{"compound": "alpha-quartz silicon(IV) oxide", "space_group": "P3₂21", "system": "Au interstitial, charge +2, spin 1/2, about C2 symmetry, nucleus: O with 2 Si at 1.62 to 1.66 Å, 2.58 Å from the atom with the most spin, mean of 2 alike", "method": "r²SCAN on HSE06 geometries", "remark": "in a test radical the isotropic part was over 25% off the all-electron value", "Fermi contact hyperfine coupling a_iso of ¹⁷O [MHz]": -24.2, "b(¹⁷O) in A∥ = a + 2b [MHz]": -6.62}